Simulation summary

Within DFT (PBEsol), LiNbS3 [R-3c] is found to have a mean atomic volume of 19.1 A^3/atom.
Within DFT (PBE), Y2Sc3InN6 [#12] is found to have a mean atomic volume of 12.8 A^3/atom.
InGaAl2O6 [Cm] was studied in DFT (PBE), where its mean atomic volume equals 11.2 A^3/atom.
Cs2Tl2Br3Cl3 [Fmm2] (+0.8% uniaxial strain along [010]) was studied in MACE-MPA-0 (machine-learned potential), where its mean atomic volume equals 39.7 A^3/atom.